Calculated properties

[r2SCAN meta-GGA] HfZrC in No. 12: reflectance (450 nm) = 34 %, reflectance (550 nm) = 44 %, reflectance (633 nm) = 50 %, reflectance (650 nm) = 52 %
[r2SCAN meta-GGA] Ti5Al2C2N in No. 166: reflectance (450 nm) = 50 %, reflectance (550 nm) = 50 %, reflectance (633 nm) = 48 %, reflectance (650 nm) = 48 %
[r2SCAN meta-GGA] Ni2Pd4As3 in No. 38: reflectance (450 nm) = 48 %, reflectance (550 nm) = 51 %, reflectance (633 nm) = 55 %, reflectance (650 nm) = 56 %
[r2SCAN meta-GGA] Pd2Ag3Au4 in C2/m: reflectance (450 nm) = 50 %, reflectance (550 nm) = 55 %, reflectance (633 nm) = 60 %, reflectance (650 nm) = 61 %
[r2SCAN meta-GGA] LuFe6Ge6 in No. 191: reflectance (450 nm) = 46 %, reflectance (550 nm) = 50 %, reflectance (633 nm) = 52 %, reflectance (650 nm) = 52 %
[r2SCAN meta-GGA] MgNbNi2 in No. 123: reflectance (450 nm) = 49 %, reflectance (550 nm) = 52 %, reflectance (633 nm) = 60 %, reflectance (650 nm) = 62 %
[r2SCAN meta-GGA] Mg12InSn3 in No. 123: reflectance (450 nm) = 76 %, reflectance (550 nm) = 77 %, reflectance (633 nm) = 74 %, reflectance (650 nm) = 72 %
[r2SCAN meta-GGA] ScNiZn2 in No. 63: reflectance (450 nm) = 59 %, reflectance (550 nm) = 57 %, reflectance (633 nm) = 53 %, reflectance (650 nm) = 54 %